Within r²SCAN+U+rVV10, C₄H₁₀CoKN₂O₇ [P2/c] is found to have a me* (DOS) of 24 m_e, a conduction band effective density of states Nc at 300 K of 3e+21 per cm³, an energy separation to the next conduction band of 0.00 eV, a hole effective mass of 5.3 m_e, a hole eff. mass (in-plane) of 5.8 m_e and a density of states effective mass of holes of 5.5 m_e.